[r2SCAN+rVV10] HgSc2SeTe3 (P1): calculated lowest direct band-gap energy E_dir = 1.538 eV
[hybrid DFT (HSE06)] AgGa3As2Te2 (P-4m2): calculated lowest direct band-gap energy E_dir = 0.674 eV